{"formula": "Sc3CoRu2Ga3", "sg": "P-62m, hexagonal", "xc": "DFT-r2SCAN", "ε″ (interband, 3 eV)": 15, "ε″ (interband, 5 eV)": 9.2}
{"formula": "NbCo4Zn", "sg": "F-43m, cubic", "xc": "DFT-r2SCAN", "ε″ (interband, 3 eV)": 23, "ε″ (interband, 5 eV)": 10}
{"formula": "Y2BiO2", "sg": "I4/mmm", "xc": "DFT-r2SCAN", "ε″ (interband, 0.5 eV)": 8.2, "ε″ (interband, 0.75 eV)": 1.8, "ε″ (interband, 1 eV)": 0.70, "ε″ (interband, 1.25 eV)": 0.32, "ε″ (interband, 1.5 eV)": 0.17, "ε″ (interband, 2 eV)": 0.12}
{"formula": "V5Mn4Ir", "sg": "P4/mmm, tetragonal", "xc": "DFT-r2SCAN", "ε″ (interband, 0.5 eV)": 71, "ε″ (interband, 0.75 eV)": 41, "ε″ (interband, 1 eV)": 27, "ε″ (interband, 1.25 eV)": 25, "ε″ (interband, 1.5 eV)": 25, "ε″ (interband, 2 eV)": 20}
{"formula": "LaNi3Pt2", "sg": "Cmmm, orthorhombic", "xc": "DFT-r2SCAN", "ε″ (interband, 3 eV)": 13, "ε″ (interband, 5 eV)": 6.5}
{"formula": "H-phase Ti2AlC", "xc": "DFT-r2SCAN", "ε″ (interband, 0.5 eV)": 25, "ε″ (interband, 0.75 eV)": 27, "ε″ (interband, 1 eV)": 23, "ε″ (interband, 1.25 eV)": 22, "ε″ (interband, 1.5 eV)": 17, "ε″ (interband, 2 eV)": 15}
{"formula": "Mo3OsBe8", "sg": "P3m1", "xc": "DFT-r2SCAN", "ε″ (interband, 3 eV)": 21, "ε″ (interband, 5 eV)": 10}
{"formula": "HfTaSn", "sg": "I4/mmm", "xc": "DFT-r2SCAN", "ε″ (interband, 3 eV)": 14, "ε″ (interband, 5 eV)": 11}
{"formula": "Ta4GeC2P", "sg": "P-6m2, hexagonal", "xc": "DFT-r2SCAN", "ε″ (interband, 0.5 eV)": 51, "ε″ (interband, 0.75 eV)": 30, "ε″ (interband, 1 eV)": 35, "ε″ (interband, 1.25 eV)": 38, "ε″ (interband, 1.5 eV)": 30, "ε″ (interband, 2 eV)": 24}
{"formula": "V4C2AsS", "sg": "P-6m2, hexagonal", "xc": "DFT-r2SCAN", "ε″ (interband, 3 eV)": 9.3, "ε″ (interband, 5 eV)": 15}
{"formula": "Hf2AlSn", "sg": "P21/m, monoclinic", "xc": "DFT-r2SCAN", "ε″ (interband, 3 eV)": 14, "ε″ (interband, 5 eV)": 12}
{"formula": "Ag4ZnAl2", "sg": "R-3m, rhombohedral", "xc": "DFT-r2SCAN", "ε″ (interband, 0.5 eV)": 85, "ε″ (interband, 0.75 eV)": 30, "ε″ (interband, 1 eV)": 19, "ε″ (interband, 1.25 eV)": 17, "ε″ (interband, 1.5 eV)": 8.3, "ε″ (interband, 2 eV)": 6.5}